{"compound": "Mo5Si3 thermal ALD with alternating MoCl5 and Si3H8 pulses, MoCl5 first, on Si-terminated Mo5Si3(110)", "system": "doses: 10 Pa for 2 s then 100 Pa for 10 s, with 5 s purges", "method": "a mean-field microkinetic model on r2SCAN+rVV10//rev-vdW-DF2 (worse than guessing on published processes)", "remark": "this model missed its lab check; some by-products' volatility is assumed; no growth of Mo5Si3; that may be false, as this functional puts deposition too far uphill; the amount may depend on the film's assumed reach", "net growth per cycle of molybdenum at a deposition temperature of 300 °C [atoms/nm²]": 0.00, "net growth per cycle of silicon at a deposition temperature of 300 °C [atoms/nm²]": 0.00, "net growth per cycle of molybdenum at a deposition temperature of 400 °C [atoms/nm²]": 0.00, "net growth per cycle of silicon at a deposition temperature of 400 °C [atoms/nm²]": 0.00}
{"compound": "thermal ALD recipe for Mo3Si on silicon-terminated Mo3Si(110) with Mo(N(CH3)2)4 dosed before Si2H6", "system": "doses: 10 Pa for 2 s then 100 Pa for 10 s, with 5 s purges", "method": "a mean-field microkinetic model on optB88-vdW//rev-vdW-DF2 (worse than guessing on published processes)", "remark": "this model missed its lab check; growth from the precursor alone may be false; the model has no sink for the precursor's carbon, so any that stays limits growth; saturation is unsure, as dense layers rebuild the surface; no growth of Mo3Si, with solid C favoured; that may be false, as this functional puts deposition too far uphill; the precursor alone deposits more if its residues can form a compound; not yet steady", "net growth per cycle of molybdenum at a deposition temperature of 300 °C [atoms/nm²]": 0.099, "net growth per cycle of silicon at a deposition temperature of 300 °C [atoms/nm²]": 0.20, "net growth per cycle of molybdenum at a deposition temperature of 400 °C [atoms/nm²]": 0.11, "net growth per cycle of silicon at a deposition temperature of 400 °C [atoms/nm²]": 0.22}
{"compound": "thermal MoCl5/Si2Cl6/H2 ALD of MoSi2 on tetragonal MoSi2(110) with Mo/Si termination", "system": "doses: 10 Pa for 2 s then 100 Pa for 10 s then 100 Pa for 10 s, with 5 s purges", "method": "a mean-field microkinetic model on optB88-vdW//rev-vdW-DF2 (worse than guessing on published processes)", "remark": "this model missed its lab check; some by-products' volatility is assumed; no growth of MoSi2; that may be false, as this functional puts deposition too far uphill; the amount may depend on the film's assumed reach", "net growth per cycle of molybdenum at a deposition temperature of 100 °C [atoms/nm²]": 0.00, "net growth per cycle of silicon at a deposition temperature of 100 °C [atoms/nm²]": 0.00, "net growth per cycle of molybdenum at a deposition temperature of 200 °C [atoms/nm²]": 0.00, "net growth per cycle of silicon at a deposition temperature of 200 °C [atoms/nm²]": 0.00}
{"compound": "deposition of molybdenum on Mo(111) by thermal ALD cycles of MoO2(CH3COCHCOCH3)2/Si2H6", "system": "doses: 10 Pa for 2 s then 100 Pa for 10 s, with 5 s purges, acac: acetylacetonate", "method": "a mean-field microkinetic model on optB88-vdW//rev-vdW-DF2 (worse than guessing on published processes)", "remark": "this model missed its lab check; the precursor already loosens a ligand as it lands; the model has no sink for the precursor's carbon, so any that stays limits growth; no growth of Mo, with solid SiO2 favoured; that may be false, as this functional puts deposition too far uphill", "net growth per cycle of molybdenum at a deposition temperature of 100 °C [atoms/nm²]": 0.00, "net growth per cycle of molybdenum at a deposition temperature of 200 °C [atoms/nm²]": 0.00}
{"compound": "thermal (non-plasma) ALD of Mo2N on the Mo/N-terminated β-Mo2N(001) surface, MoF5 first, then NH3, then H2", "system": "doses: 10 Pa for 2 s then 100 Pa for 10 s then 100 Pa for 10 s, with 5 s purges", "method": "a mean-field microkinetic model on rev-vdW-DF2 (worse than guessing on published processes)", "remark": "this model missed its lab check; the model lacks some of a nitride's states, so a lack of growth may be false; growth from the precursor alone may be false; saturation is unsure, as dense layers rebuild the surface; no growth of Mo2N; that may be false, as this functional puts deposition too far uphill", "net growth per cycle of molybdenum at a deposition temperature of 100 °C [atoms/nm²]": 0.00, "net growth per cycle of nitrogen at a deposition temperature of 100 °C [atoms/nm²]": 0.00, "net growth per cycle of molybdenum at a deposition temperature of 200 °C [atoms/nm²]": 0.014, "net growth per cycle of nitrogen at a deposition temperature of 200 °C [atoms/nm²]": 0.014, "net growth per cycle of molybdenum at a deposition temperature of 300 °C [atoms/nm²]": 0.021, "net growth per cycle of nitrogen at a deposition temperature of 300 °C [atoms/nm²]": 0.021}